Computed values

r2SCAN, quasi-harmonic to first order gives ferrite (elemental iron) a mean linear thermal expansion coefficient at 300 K from r2SCAN of 11.9 ppm/K, a mean α_L (r²SCAN, 300–1000 K) of 12.8 ppm/K, a mode-averaged Grüneisen parameter at 300 K calculated with the r²SCAN functional of 1.88 and a r2SCAN thermal pressure coefficient at 300 K of 6.13 MPa/K. Measurements on it find a linear thermal expansion coefficient of 12 10⁻⁶/K (bcc, 298 K) and a Grüneisen parameter of 1.6 (bcc).
DFT-r2SCAN predicts that Ti₅Sb (C2/m, No. 12) has a K_0 of 108 GPa.